Simulation summary

crystal & space group & case & theory & remark & result \\
\hline
In$_{2}$HfSe$_{3}$ & P2$_{1}$/m & lead substitutional on indium (6-fold site), 1 out of 8 & LDA & - & calculated HOMO-LUMO energy gap ΔE$_{HL}$ 0.000 eV \\
HfSn$_{3}$S$_{8}$ & Pm & niobium substitutional on tin (site 2 of 3), 1 out of 6 & DD-PBE0 & doubtful: a missing or small moment may come from starting with too little spin, or none & calculated HOMO-LUMO energy gap ΔE$_{HL}$ 0.000 eV; net spin magnetisation per cell 0.000 Bohr magnetons; largest atomic spin magnetic moment 0.000 Bohr magnetons \\
GaAl$_{7}$As$_{4}$Sb$_{4}$ & R3 & neutral aluminum-on-antimony antisite (next to 4 Al), 32 atoms/cell & HSE06 & - & calculated HOMO-LUMO energy gap ΔE$_{HL}$ 0.000 eV \\
La$_{3}$NbO$_{7}$ & C222$_{1}$ & strontium substitutional on lanthanum (6-fold site), doped with 16.7% strontium & revPBE0 & - & calculated HOMO-LUMO energy gap ΔE$_{HL}$ 0.000 eV; net spin magnetisation per cell 1 Bohr magnetons; largest atomic spin magnetic moment 0.301 Bohr magnetons \\
pyrite-type PdN2 & Pa-3 & Sc substituting for Pd, 1 in 8 & r2SCAN-L & - & calculated HOMO-LUMO energy gap ΔE$_{HL}$ 0.000 eV \\
FeAl$_{2}$ & Fddd & manganese substitutional on iron, 1 out of 16 & PBEsol & doubtful: the cell isn't fully relaxed & calculated HOMO-LUMO energy gap ΔE$_{HL}$ 0.000 eV \\
chalcopyrite zinc tin arsenide & I$\bar{4}$2d & tantalum substitutional on zinc, doped with 10% tantalum & LDA & - & calculated HOMO-LUMO energy gap ΔE$_{HL}$ 0.000 eV \\
Sr$_{5}$Ca & Pmmn & - & HSE06 & - & calculated HOMO-LUMO energy gap ΔE$_{HL}$ 0.000 eV \\
tetragonal LaVO4 & I41/amd & Ta substituting for La, 1 in 6 & r2SCAN0 & - & calculated HOMO-LUMO energy gap ΔE$_{HL}$ 3.530 eV; net spin magnetisation per cell 2 Bohr magnetons; largest atomic spin magnetic moment 0.753 Bohr magnetons \\
strontium metavanadate (SrV$_{2}$O$_{6}$) & C2/m & potassium substitutional on strontium, 1 out of 6 & DD-PBE0 & doubtful: the k-mesh, or the interpolation on it, may be too coarse & calculated HOMO-LUMO energy gap ΔE$_{HL}$ 0.474 eV \\
Cu$_{2}$ZnSnS$_{3}$Se & P1 & oxygen substitutional on sulfur (site 2 of 3), 1 out of 12 & r2SCAN & - & calculated HOMO-LUMO energy gap ΔE$_{HL}$ 0.187 eV \\
2H-tungsten diselenide & - & antimony substitutional on selenium, 1 out of 16 & HSE06 & - & calculated HOMO-LUMO energy gap ΔE$_{HL}$ 0.000 eV \\
germanium (Ge) & P$\bar{3}$m1 & substitutional beryllium, 1 out of 36 & vdW-DF3-opt1 & - & calculated HOMO-LUMO energy gap ΔE$_{HL}$ 0.000 eV \\
SrMg$_{2}$H$_{6}$ & P4/mmm & neutral vacancy on the hydrogen sublattice (site 3 of 3), 72 atoms/cell & mBJ & - & calculated HOMO-LUMO energy gap ΔE$_{HL}$ 2.551 eV \\
beta-tellurium trioxide & - & beryllium substitutional on tellurium, 1 out of 8 & DD-r2SCANH & - & calculated HOMO-LUMO energy gap ΔE$_{HL}$ 1.836 eV; net spin magnetisation per cell 4 Bohr magnetons; largest atomic spin magnetic moment 0.573 Bohr magnetons \\
Li$_{3}$IrO$_{4}$ & P$\bar{1}$ & - & HSE06 & - & calculated HOMO-LUMO energy gap ΔE$_{HL}$ 2.043 eV; largest atomic spin magnetic moment 1.192 Bohr magnetons \\
CuF3 & - & neutral Cu vacancy in a sheet, 32-atom cell & PBEsol & doubtful: two programs disagree under PBEsol & calculated HOMO-LUMO energy gap ΔE$_{HL}$ 0.587 eV \\
FeSO4 & Pnma & Al substituting for Fe, 1 in 8 & HSE06 & - & calculated HOMO-LUMO energy gap ΔE$_{HL}$ 0.061 eV; net spin magnetisation per cell 27 Bohr magnetons; largest atomic spin magnetic moment 3.600 Bohr magnetons \\
Sn$_{2}$Ge$_{6}$Se$_{3}$Te$_{5}$ & Pm & gallium substitutional on germanium (site 3 of 6), doped with 8.33% gallium & r2SCAN+rVV10 & - & calculated HOMO-LUMO energy gap ΔE$_{HL}$ 0.000 eV \\
LiNbFeSn & F$\bar{4}$3m & neutral tin-on-niobium antisite, 32 atoms/cell & mBEEF & - & calculated HOMO-LUMO energy gap ΔE$_{HL}$ 0.000 eV \\
PbClBr & Pnma & indium substitutional on lead, 1 out of 8 & PBEsol & - & calculated HOMO-LUMO energy gap ΔE$_{HL}$ 0.135 eV \\
MgCrF$_{6}$ & P312 & neutral fluorine self-interstitial, 24 atoms/cell & HSE06 & - & calculated HOMO-LUMO energy gap ΔE$_{HL}$ 2.969 eV; net spin magnetisation per cell 5 Bohr magnetons; largest atomic spin magnetic moment 1.735 Bohr magnetons \\
KBaVF$_{6}$ & P3m1 & neutral potassium self-interstitial, 27 atoms/cell & HISS & - & calculated HOMO-LUMO energy gap ΔE$_{HL}$ 0.876 eV; net spin magnetisation per cell 7 Bohr magnetons; largest atomic spin magnetic moment 2.345 Bohr magnetons \\
cadmium titanate (CdTiO$_{3}$) & Pmc2$_{1}$ & neutral vacancy on the oxygen sublattice (site 3 of 4), 40 atoms/cell & DSH & - & calculated HOMO-LUMO energy gap ΔE$_{HL}$ 2.088 eV \\